DFT results

Calculations on germanium monosulfide (GeS) [Pmn21] with r2SCAN+rVV10 yield a ΔH_f of -0.23 eV atom⁻¹. In experiments on GeS (orthorhombic, Pnma), the formation enthalpy is -69 kJ/mol. With r2SCAN+D4, we obtain for TiSiTe [P4/ncc] an interlayer sliding barrier of 0.52 meV/Å^2 and an interlayer sliding barrier (at the harder gap if there are two) of 0.52 meV/Å^2.